Simulation summary

crystal	system	functional	remark	result
slab model of the orthorhombic Pca21 ZrO2 (111) surface (free-standing, 2 cation layers)	c as the polar axis, uptake of 4 H2O per surface plus transfer of 1 H⁺ from the positive to the negative surface, cell area 46 Å²	r2SCAN+rVV10	not checked against measurements	mean metal–OH distance for OH bonded to 2 metal atoms at the negative polar face 2.23 Å; average net Bader charge of 2-fold cation-coordinated OH at the negative polar surface -0.71 e; mean Bader charge of H2O bound to no cations (at the polarization's negative face) -0.02 e; average cation–H2O bond length for 1-fold coordinated H2O on the negative polar surface 2.36 Å; average Bader charge of H2O coordinated to 1 cation on the negatively polarized surface 0.00 e
slab model of the orthorhombic Pca21 Hf0.5Zr0.5O2 (111) surface (free-standing, 5 cation layers)	3 H2O adsorbed for every 45 Å² of each face, alternately stacked Hf and Zr planes, polar direction parallel to c	r2SCAN+rVV10	not checked against measurements	mean metal–OH distance for OH bonded to 2 metal atoms at the negative polar face 2.12 Å; average net Bader charge of 2-fold cation-coordinated OH at the negative polar surface -0.68 e; average cation–H2O bond length for 1-fold coordinated H2O on the negative polar surface 2.32 Å; average Bader charge of H2O coordinated to 1 cation on the negatively polarized surface 0.03 e
slab model of the orthorhombic Pca21 HfO2 (111) surface (free-standing, 5 cation layers)	polar axis along c, under +3% biaxial strain, 1 OH⁻ adsorbed on the positive surface and 1 H⁺ on the negative surface per 48 Å² cell	r2SCAN+rVV10	not checked against measurements	mean distance from OH to its 2 neighboring cations at the surface with positive polarization charge 2.21 Å; mean Bader charge of μ_2-OH on the face at the positive end of the polarization -0.68 e